Calculated properties

Compound & Symmetry & Case & Method & Result \\
\hline
ordered TiTaSi$_{1.5}$Ge$_{0.5}$ & Pm, monoclinic & substitutional In impurity at the Ge site, 1-in-4 replacement & r2SCAN meta-GGA & lattice constant a 4.693 Å; lattice constant b 3.504 Å; lattice constant c 7.718 Å; mean distance from the doped site to its 8 nearest neighbours 2.808 Å; change in volume per atom 1.435 % \\
zinc-blende Si$_{0.5}$Ge$_{0.5}$ & F$\bar{4}$3m, cubic & - & DFT (PBEsol) & lattice constant a 5.540 Å; density 3.935 g/cm³; mean distance to the nearest neighbour 2.399 Å; mean distance from Ge to its 4 nearest neighbours 2.399 Å \\
VCo$_3$N & Pm$\bar{3}$m, cubic & - & DFT (PBEsol) & lattice constant a 3.700 Å; density 7.927 g/cm³; mean distance to the nearest neighbour 2.003 Å; mean distance from V to its 12 nearest neighbours 2.616 Å \\
ordered Mg$_{0.6}$Zn$_{0.4}$O & R$\bar{3}$m, rhombohedral & - & DFT (PBEsol) & lattice constant a 2.997 Å; lattice constant c 36.63 Å \\